First-principles data

Calculations on Hf substituting for Sc in Al3Cu2Sc in #191 (Hf doping level: 16.7%) with r²SCAN yield a density of states within about 0.4 eV of the Fermi level of 0.299 states/eV per atom.
With GGA-PBEsol, we obtain for the (100) surface of Ca2Cu2Ga in Immm (4.2 Å film) a surface energy of 0.95 J/m2.
Calculations on Cd3Zn5Se4Te4 in R3m with r²SCAN yield a lattice constant a of 4.275 Å and a lattice constant c of 84.69 Å.
With mBEEF, we obtain for the (110) face of MgPd2Zr in #123 (6.8 Å slab) a density of states within about 0.2 eV of the Fermi level of 0.486 states/eV per atom.
Calculations on the (101) surface of SrSc4Zn5 in P4/mmm (10.0 Å film) with GGA-PBEsol yield a work function of 3.41 eV.
With AM05, we obtain for the (11-20) face of BiCdCl6K in #149 (3.5 Å slab) a calculated smallest direct gap of 2.618 eV.
Calculations on the (11-20) surface of IrF3 in R-3c (4.9 Å film) with r2SCAN+SOC yield a calculated smallest direct gap of 0.664 eV.
With r²SCAN, we obtain for a neutral N vacancy (site 1 of 2) in NSc2 in #166 (24-site supercell) a mean outward shift of the defect site's first shell of neighbours of 0.066 Å and a largest shift of a host atom of 0.066 Å.
Calculations on Zn substituting for Ga in GaInO6W in #113 (substituted fraction x = 1/4) with vdW-DF-cx (remark: doubtful) yield a net spin moment of the cell of 0.158 μB and a largest spin moment on one atom of 0.016 μB.
Calculations on a neutral Ta vacancy in Ta2Ru3 in I4/mmm (25-atom cell, Ru-rich) with r²SCAN yield a formation energy of 2.30 eV.
With HISS, we obtain for the (110) face of NiSbTi in #216 (6.2 Å slab) a calculated band gap of 0.00 eV.
Calculations on Pb substituting for Sn (next to 6 Sn) in Ba3BiSn8 in #156 (Pb doping level: 12.5%) with r2SCAN+SOC yield a density of states within about 0.4 eV of the Fermi level of 0.393 states/eV per atom.